First-principles data

We ran PBEsol on the band of the Si-O stretch of OH bonded to Si (mixed with the bend of OH bonded to Si; the lower in wavenumber of 2 such; one mode per cell) at the reacting site after the step O-HfCl3* + H2O → O-HfCl2(OH)* + HCl (earlier: HfCl4 binds at O-H and loses Cl as HCl) on hydroxylated α-cristobalite SiO2(101) (single silanols, 4.9 OH/nm²) (slab model with a cell area of 1.6 nm²) (remark: not checked against measurements; the product may have lower forms; rough, from few k-points) and found that its infrared band strength per cell, summed over the two in-plane axes is 74 km/mol.